DFT results

NaSr3SbO6(131) surface (C2)
functional: r2SCAN
E_surf: 0.44 J m-2

Mo2ReIr2B3(0001) surface (R3m)
functional: r2SCAN
E_surf: 2.02 J m-2